First-principles data

O interstitial at the (131) twin boundary of C54-type TiSi2, most stable interstitial site, one solute atom per 0.73 nm², with a the shortest axis and c the longest
functional: DFT (r2SCAN)
remark: not checked against measurements
segregation energy relative to an interstitial site in bulk TiSi2 (negative = favourable): -1.13 eV

gaseous Co(dmap)3, dmap: 1-dimethylamino-2-propoxo
functional: ωB97M-V//PBE0-D3(BJ)
remark: a ground state's spin is unsure
energy of the quintet relative to the triplet: 4.3 kJ/mol
broken-symmetry (BS) singlet energy referenced to the triplet: 26.5 kJ/mol

4H-silicon carbide, C_Si-B_Si pair, 4H polytype, charge +1, C1 symmetry, local vibrational mode: the highest of 5 found about its light atoms, mainly a stretch of C-C
functional: PBEsol at r²SCAN's lattice
remark: the structure may be metastable in r2SCAN; the structure changed as it relaxed; further local modes may be missing
harmonic frequency ω: 1008 cm⁻¹

amorphous In-Zn oxide (In:Zn = 1:5), O atom (bonded to 1 In and 3 Zn; 3.65 Å from the defect) at interstitial H (charge -1; as a hydroxyl; nearest metals In at 2.3 Å, Zn at 2.4 Å, Zn at 2.5 Å, Zn at 2.5 Å and Zn at 2.6 Å)
functional: HSE06 on r²SCAN geometries
remark: such values missed their lab check; a learned potential made the glass; metals trap two of the electrons, and in HSE06 such forms are almost never as stable as charge +1
¹⁷O NMR quadrupolar coupling parameter C_Q: -2.54 MHz

R-type 2L-MoS2 in a sliding-induced stacking transition from AbA BcB to AbA CaC, anion positions in capital letters, lowest atomic plane first
functional: r²SCAN+rVV10
remark: this method missed its lab check
domain wall width w_shear (FK model): 4.13 nm

reaction Al(CH3CH(CH2)CH3)(CH3CH(CH3)O)* → Al(CH3CH(CH2)CH3)* + CH3CH(CH3)O* on Al-terminated γ-TiAl(110)
functional: RPBE//rev-vdW-DF2
remark: this method puts whole depositions too far uphill
reaction energy E_rxn, non-interacting separate adsorbates: 0.14 eV

Cl-covered Ge(110), reaction SiH2Cl2(g) + Cl* → H* + SiHCl3(g) (exchange with a surface group; the two bonds swap partners) at a surface Ge atom, 1.36 nm² cell
functional: transition-state theory on rev-vdW-DF2//r²SCAN+rVV10
remark: not checked against measurements; includes the strain of a crowded layer
decadic logarithm of the rate per available site in 1/s, from the gas phase over the barrier, at 1 Torr and 300 °C: -13.7
decadic logarithm of the rate per available site in 1/s, from the gas phase over the barrier, at 1 Torr and 400 °C: -11.5
decadic logarithm of the rate per available site in 1/s, from the gas phase over the barrier, at 1 Torr and 500 °C: -9.9
log10 of the surface reaction rate constant in s⁻¹, starting from the adsorbed state, at 300 °C: -6.2
log10 of the surface reaction rate constant in s⁻¹, starting from the adsorbed state, at 400 °C: -3.6
log10 of the surface reaction rate constant in s⁻¹, starting from the adsorbed state, at 500 °C: -1.7

beta-silicon nitride, C_Si, neutral charge state
functional: DFT (r2SCAN)
dNN(C–N): 1.53 angstrom
k_stretch(C–N) for the nearest N: 3.5 eV/Å²
interatomic distance r_C–N (2nd nearest N): 1.54 angstrom
C–N stretching force constant for the 2nd nearest N atom: 3.2 eV/Å²
carbon–nitrogen separation for the 3rd to 4th closest neighbouring nitrogen atoms: 1.54 angstrom
C–N stretching force constant for the 3rd to 4th nearest N atoms: 2.5 eV/Å²

clean Si(001)-(2×1) with one subsurface P atom just below the reaction site, reaction SiH4(g) → SiH3* + H* (dissociative adsorption) at the two atoms of one dimer (bare Si and bare Si), slab model with a 2.36 nm² lateral cell
functional: r²SCAN+rVV10
d(Si–Si) at the TS (bond formed): 2.88 angstrom
R(H-Si) in the transition-state geometry, new bond: 1.60 angstrom
transition-state interatomic distance of the Si–H bond broken in the reaction: 1.72 angstrom
lower bound on the imaginary frequency of the transition state: 211 cm⁻¹

As2Rh2Sr (#139), r2SCAN-optimized geometry
functional: HSE06 + Boltzmann transport with a constant relaxation time
remark: the same calculation in r2SCAN missed its lab check on Hall coefficients for a constant mean free path; the mean Hall coefficient's sign depends on the scattering that is assumed
low-field ordinary Hall constant at 295 K for a field applied along the a direction (positive if hole-like): 1.73 ×10⁻¹⁰ m³/C
low-field ordinary Hall coeff. (295 K, B ∥ c, n-type negative): -0.516 ×10⁻¹⁰ m³/C
ordinary Hall effect (OHE) coefficient averaged over orientations at 295 K (weak field, negative for electrons): 0.981 ×10⁻¹⁰ m³/C

a-In-Ga-Zn-O (In:Ga:Zn = 3:2:1) containing an H_i defect, H in a hydroxyl, charge state q = +1, hydroxyl O attached to Ga at 1.84 Å and to In at 2.07 Å, next O 1.61 Å from this H
functional: DFT (r2SCAN)
remark: a learned potential made the glass; this method's wavenumbers just missed their lab check
harmonic ν(O-H): 3009 cm⁻¹
interatomic distance of the O–H bond: 0.999 angstrom
QTAIM charge of H: 0.62 e

gas-phase reaction Si(CH3)3(OCH3) + Si(OH)(CH3)(OSiH3)2 → Si(CH3)(OSiH3)2(OSi(CH3)3) + CH3OH, second reactant: a molecular model of a silanol beside a methyl; surface modeled: a low-k organosilicate
functional: transition-state theory with Eckart tunneling on PBE0-D3(BJ)//ωB97X-D3(BJ)
remark: not checked against measurements
log10 k at 100 °C (high-pressure limit, k in cm³ molecule⁻¹ s⁻¹): -30.4
log10 k at 200 °C (high-pressure limit, k in cm³ molecule⁻¹ s⁻¹): -27.7
log10 k at 300 °C (high-pressure limit, k in cm³ molecule⁻¹ s⁻¹): -25.9
log10 k at 400 °C (high-pressure limit, k in cm³ molecule⁻¹ s⁻¹): -24.6

Y in place of Zr at the 180° domain wall on (100) in polar orthorhombic (Pca21) ZrO2, with the tetragonal pattern kept and the polar layers in register, charge -1, defect at (0, 0, 0) of the non-polar parent's cell, one defect per 51 Å² of wall
functional: HSE06 on r²SCAN+rVV10 geometries
remark: not checked against measurements; the fixed cell favours places midway through a step; uncorrected for its images' field, which can attract the wall
Eb to the domain wall (positive if attractive): 0.063 eV

NbAl3 (I4/mmm), neutral Nb vacancy, removed Nb referred to the pure element
functional: RPBE on rescaled r²SCAN geometries
remark: not checked against measurements
formation enthalpy: 2.37 eV

Ge-Si bond breaking by OH⁻(aq) in SiGe modeled as a GeH(SiH3)(OH)-SiH3 cluster, 3 extra explicit H2O, [etchant] = 1 M, associative pathway
functional: B3LYP-D4/C-PCM
remark: this method missed its lab check; ωB97M-V's barriers for Ge and SiGe are far above those from measured etch rates
rise in G at 25 °C evaluated between the same two points as the ωB97M-V barrier: 90.9 kJ/mol

gaseous ZrCl2(OH)2, name: dichlorodihydroxozirconium
functional: binary-encounter-Bethe (BEB) theory on Hartree-Fock orbitals with an ωB97M-V threshold
remark: not checked against measurements; Hartree-Fock's electronic state may differ from DFT's
electron-impact total ionization cross section (TICS) at 100 eV: 12.9 Å²
electron-impact total ionization cross section (TICS) at 200 eV: 10.5 Å²
electron-impact total ionization cross section (TICS) at 500 eV: 6.28 Å²
electron-impact total ionization cross section (TICS) at 1000 eV: 3.84 Å²

a-WO3 surface (4.1 OH nm⁻²) representing the native oxide of tungsten, reaction C3H9Si* + H2 → C3H10Si + H* at a full inhibitor layer of (dimethylamino)trimethylsilane (bound by SiMe3(NMe2) + H* → SiC3H9* + C2H7N; 2.7 per nm²), A = 1.46 nm², P = 10 Pa
functional: transition-state theory on ωB97M-V//r²SCAN+rVV10
remark: r2SCAN+rVV10 missed its lab check on layers' densities and losses; one patch of a glass that a learned potential made
base-10 logarithm of the product desorption rate constant in s⁻¹ at 250 °C: 12.7

gaseous SiF(OMe)3, name: fluorotrimethoxysilane
functional: ωB97X-D3(BJ)
distance between Si and F: 1.604 angstrom
center–ligand internuclear distance R(Si–O): 1.617 angstrom
θ_min(F–Si–O): 108 degrees
maximum F–Si–O valence angle: 109 degrees
∠O–Si–O: 110 degrees

dried amorphous SiO2, with strained, exposed Si and 1.4 free OH per nm², O atom (in CO; bonded to C) of reacted CO (inserted into a surface Si-O bond), coverage 0.69 per nm²
functional: HSE06 ΔSCF on r²SCAN+rVV10 geometries
remark: not checked against measurements; one small patch, and a learned potential made the glass; the surface is metastable, as it has a lower form; other products may be lower
O 1s binding energy shift relative to O bonded to C in gas-phase CO: -4.47 eV

gaseous Ag(PMe3)⁻, in loosely held pieces, anion of: (trimethylphosphine)silver
functional: ωB97M-V//ωB97X-D3(BJ)
2S+1 (ground state): 1

a C dangling bond (backed by three Si, a C adatom on the hollow site) near the interface of SiO2 on the polar faces of 4H-SiC (model 4), 0.5 Å into the amorphous SiO2 from interface 1, the Si face, (0001), of 4H-SiC against SiO2, total charge 0, reaction: C• + H2 → C-H + H
functional: RPBE
remark: one path at one site in one model; the released atom ends up bonded, not free; the same calculation in HSE06 missed its lab check
activation barrier in the forward direction: 0.39 eV
Ea,rev: 2.39 eV
reaction energy ΔEr (EFS − EIS): -2.00 eV

isolated neutral Kr–Ir atom pair, lowest state found, classical two-body scattering using the repulsive portion of V(R), COM collision energy
functional: scalar-relativistic CCSD(T)
remark: not checked against measurements; less sure, as one determinant describes the pair poorly
diffusion cross-section Q⁽¹⁾ at E = 100 eV: 4.97 Å²
diffusion cross-section Q⁽¹⁾ at E = 300 eV: 3.25 Å²
diffusion cross-section Q⁽¹⁾ at E = 1000 eV: 1.86 Å²
diffusion cross-section Q⁽¹⁾ at E = 3000 eV: 1.02 Å²

NH2/Ru(0001) with 1.9 EtCp nm⁻² preadsorbed, slab area 1.59 × 10⁻¹⁴ cm² per cell
functional: RPBE//rev-vdW-DF2
remark: the same calculation in rev-vdW-DF2 missed its lab check on clean surfaces; the clean surface's cell may differ in width
adsorption energy relative to that on the clean surface (positive = destabilized): 0.29 eV

diamond cubic silicon, Au_Si, defect charge of +1
functional: r²SCAN + T-matrix
remark: not checked against measurements; rough, as its electronic state depends on the k-points; rough, as an atom is too loosely held to be harmonic; sensitive to a small gap between the defect's levels
phonon frequency at the scattering resonance: 0.98 THz